Computed values

orthorhombic GaNi4Sc (Cmmm)
functional: r²SCAN
absorptive part of the interband relative permittivity at 3 eV: 12
absorptive part of the interband relative permittivity at 5 eV: 6.9

SrPdAuGa2 (P4/nmm)
functional: r²SCAN
absorptive part of the interband relative permittivity at 3 eV: 6.5
absorptive part of the interband relative permittivity at 5 eV: 6.5

BaSrBi4 (Pm)
functional: r²SCAN+rVV10
absorptive part of the interband relative permittivity at 0.5 eV: 19
absorptive part of the interband relative permittivity at 0.75 eV: 20
absorptive part of the interband relative permittivity at 1 eV: 19
absorptive part of the interband relative permittivity at 1.25 eV: 25
absorptive part of the interband relative permittivity at 1.5 eV: 23
absorptive part of the interband relative permittivity at 2 eV: 22

hexagonal Ir3YSi2 (P6/mmm)
functional: r²SCAN
absorptive part of the interband relative permittivity at 0.5 eV: 58
absorptive part of the interband relative permittivity at 0.75 eV: 20
absorptive part of the interband relative permittivity at 1 eV: 15
absorptive part of the interband relative permittivity at 1.25 eV: 11
absorptive part of the interband relative permittivity at 1.5 eV: 9.8
absorptive part of the interband relative permittivity at 2 eV: 15